Calculated properties

| Formula | Case | Method | Remark | Result |
|---|---|---|---|---|
| free-standing (0001) film of 4 cation layers cut from layered hexagonal (P63/mmc) AlN | clean slab, indexed to a 3.3 × 3.3 × 4.1 Å bulk cell | r²SCAN+rVV10 | not checked against measurements; the k-mesh can miss a band edge | ionisation energy (mean of both faces) 5.82 eV; electron affinity referenced to the mean vacuum level of the two surfaces 1.70 eV; calculated electronic band gap (counting any surface states) 4.12 eV |
| native oxide of molybdenum, modeled as amorphous MoO3 with 4.1 OH per nm² | reaction O-H* + MoOF4 → O-MoOF3* + HF, 1.46 nm² surface unit cell | optB88-vdW//r²SCAN+rVV10 | r2SCAN+rVV10 missed its lab check on barriers; a lower path may exist; from a constrained structure, not a true saddle; one patch of a glass that a learned potential made | surface reaction barrier starting from the adsorbed state 0.61 eV; ΔETS (vs. separated reactants) -0.40 eV |
| β-Si3N4(0001) with 6.0 NH2 and 6.0 NH per nm² | etch step (*N)2(*NH)GeF + H2O(g) → (*N)2GeF(OH)···*NH2 (H2O adding across the Ge-N back bond (to *NH); Ge in place of the reacting Si atom), 1.50 nm² cell | RPBE//r²SCAN+rVV10 | r2SCAN+rVV10 missed its lab check on barriers | E_act (adsorbed reactants → TS) 1.79 eV; transition state energy ETS referenced to the free reactants 1.59 eV; back-reaction barrier 0.75 eV |
| clean (111) surface of iridium | surface Ir atom (bonded to 2 H and 9 Ir; 0.1 Å above the adsorbate-free surface's top heavy atom) beside reacted H2 (split into 2 × H (on Ir)), areal coverage of 0.98 per square nanometer | r²SCAN+rVV10 | other products may be lower | Ir-H bond length (min) 1.86 Å; longest Ir–H bond 1.87 Å; length of the shortest iridium–iridium bond 2.70 Å; longest Ir–Ir bond length 2.80 Å |